DFT results

Q: What does r2SCAN+rVV10 give for tetrakis(dimethylamido)molybdenum adsorbed on OH-terminated amorphous Ta2O5 (4.7 OH nm⁻²) (simulation cell cross-section 1.27 nm²) (remark: one patch of a glass that a learned potential made; the slab has a lower form)?
A: The shortest distance from the molecule's N to the surface's Ta is 2.16 Å, the shortest distance from the molecule's Mo to the surface's O is 2.12 Å, the maximum relative elongation of the molecule's Mo–N bonds on adsorption is 17 % and the net Bader charge of the adsorbed molecule is 0.49 e.